First-principles data

| formula | symmetry | theory | remark | result |
|---|---|---|---|---|
| lead zinc selenide (Pb3ZnSe4) | Amm2, No. 38 | r²SCAN | without LO-TO splitting | maximum zone-center phonon frequency (no LO-TO splitting) 173 cm⁻¹ |
| intermetallic Ba2SrCa | F-43m, No. 216 | LAK | - | mean atomic volume 58.4 Å3/atom |